Simulation summary

| Formula | Case | Functional | Remark | Optical permittivity perpendicular to c | Optical permittivity along c |
|---|---|---|---|---|---|
| wz-Al0.75Sc0.25N with a cation-site La concentration of 8.33% | (0001) film, in-plane biaxial strain +1%, a single quasi-random Al32Sc12La4N48 configuration | PBEsol | the same calculation in r2SCAN+rVV10 missed its lab check | 5.79 | 5.99 |
| wz-GaN with a cation-site La concentration of 33.3% | (0001) film, in-plane biaxial strain -1%, a single quasi-random Ga32La16N48 configuration | LDA | the same calculation in r2SCAN+rVV10 missed its lab check | 7.53 | 7.56 |
| layer-ordered wurtzite AlN with La on 8.33% of cation sites, all in every second (0001) cation layer | Al44La4N48 cell at its equilibrium lattice parameters | HSE06 | the same calculation in r2SCAN+rVV10 missed its lab check | 4.55 | 4.63 |
| wz-AlN with a cation-site Sc concentration of 29.2% | stress-free, Al34Sc14N48 SQS supercell, one configuration | r²SCAN+rVV10 | this method missed its lab check | 4.88 | 5.10 |
| wurtzite AlN with Li on 12.5% of the cation sites and P on 12.5% of the cation sites | stress-free, one quasi-random Al36Li6P6N48 cell | r²SCAN | the same calculation in r2SCAN+rVV10 missed its lab check | 4.38 | 4.58 |
| wurtzite AlN with Ca on 2.08% of the cation sites and O on 2.08% of the anion sites | stress-free, one quasi-random Al47CaN47O cell | r²SCAN | the same calculation in r2SCAN+rVV10 missed its lab check | 4.18 | 4.37 |
| wz-GaN with a cation-site La concentration of 8.33% | (0001) film, in-plane biaxial strain +3%, a single quasi-random Ga44La4N48 configuration | LDA | the same calculation in r2SCAN+rVV10 missed its lab check | 6.46 | 6.38 |
| wurtzite AlN with Be on 12.5% of the cation sites and Si on 12.5% of the cation sites | stress-free, one quasi-random Al36Be6Si6N48 cell | PBEsol | the same calculation in r2SCAN+rVV10 missed its lab check | 4.63 | 4.89 |
| wurtzite Al0.75Sc0.25N with substitutional Be on 6.25% of cations, charge-compensated by N vacancies on 2.08% of the N sublattice | stress-free, Al33Sc12Be3N47 SQS supercell, one configuration | r²SCAN | the same calculation in r2SCAN+rVV10 missed its lab check | 4.78 | 5.01 |
| wurtzite GaN with Sc on 12.5% of the cation sites | stress-free, one quasi-random Ga42Sc6N48 cell | r²SCAN+rVV10 | this method missed its lab check | 5.54 | 5.70 |
| AlN (wurtzite), Ca content 16.7% and Hf content 16.7% of cation sites | stress-free, Al32Ca8Hf8N48 SQS supercell, one configuration | r²SCAN+rVV10 | this method missed its lab check | 4.95 | 5.12 |
| wurtzite AlN with substitutional Ca on 12.5% of cations, charge-compensated by N vacancies on 4.17% of the N sublattice | stress-free, Al42Ca6N46 SQS supercell, one configuration | r²SCAN+rVV10 | this method missed its lab check | 4.64 | 4.83 |
| wz-AlN with a cation-site Gd concentration of 33.3% | (0001) film, in-plane biaxial strain -3%, a single quasi-random Al32Gd16N48 configuration | LDA | the same calculation in r2SCAN+rVV10 missed its lab check | 5.99 | 6.00 |
| AlN (wurtzite), Zn content 16.7% and Ti content 16.7% of cation sites | (0001) film, in-plane biaxial strain 0%, a single quasi-random Al32Zn8Ti8N48 configuration | LDA | the same calculation in r2SCAN+rVV10 missed its lab check | 5.74 | 6.12 |
| wurtzite Al0.75Sc0.25N with substitutional Mg on 12.5% of cations, charge-compensated by N vacancies on 4.17% of the N sublattice | stress-free, Al30Sc12Mg6N46 SQS supercell, one configuration | PBEsol | the same calculation in r2SCAN+rVV10 missed its lab check | 5.41 | 5.79 |
| layer-ordered wurtzite ZnO with Mg on 50% of cation sites, all in every second (0001) cation layer | Zn24Mg24O48 cell at its equilibrium lattice parameters | r²SCAN+rVV10 | this method missed its lab check | 3.47 | 3.44 |
| wurtzite GaN with Ca on 12.5% of the cation sites and Hf on 12.5% of the cation sites | stress-free, one quasi-random Ga36Ca6Hf6N48 cell | r²SCAN+rVV10 | this method missed its lab check | 5.72 | 5.89 |
| wurtzite AlN with substitutional Zn on 18.8% of cations, charge-compensated by N vacancies on 6.25% of the N sublattice | stress-free, Al39Zn9N45 SQS supercell, one configuration | LDA | the same calculation in r2SCAN+rVV10 missed its lab check | 4.85 | 5.23 |
| wurtzite Ga0.75Sc0.25N with La on 8.33% of the cation sites | stress-free, one quasi-random Ga32Sc12La4N48 cell | HSE06 | the same calculation in r2SCAN+rVV10 missed its lab check | 5.61 | 5.70 |
| GaN (wurtzite), Mg content 16.7% and Nb content 8.33% of cation sites | stress-free, Ga36Mg8Nb4N48 SQS supercell, one configuration | r²SCAN | the same calculation in r2SCAN+rVV10 missed its lab check | 5.61 | 5.77 |
| wurtzite AlN with Mg on 4.17% of the cation sites and Sn on 4.17% of the cation sites | stress-free, one quasi-random Al44Mg2Sn2N48 cell | r²SCAN+rVV10 | this method missed its lab check | 4.30 | 4.50 |
| GaN (wurtzite), Mg content 33.3% and Nb content 16.7% of cation sites | stress-free, Ga24Mg16Nb8N48 SQS supercell, one configuration | HSE06 | the same calculation in r2SCAN+rVV10 missed its lab check | 5.38 | 5.59 |
| wz-GaN with a cation-site Sc concentration of 41.7% | (0001) film, in-plane biaxial strain +1%, a single quasi-random Ga28Sc20N48 configuration | r²SCAN+rVV10 | this method missed its lab check | 5.87 | 6.06 |
| wz-GaN with a cation-site B concentration of 16.7% | (0001) film, in-plane biaxial strain -3%, a single quasi-random Ga40B8N48 configuration | LDA | the same calculation in r2SCAN+rVV10 missed its lab check | 5.42 | 5.99 |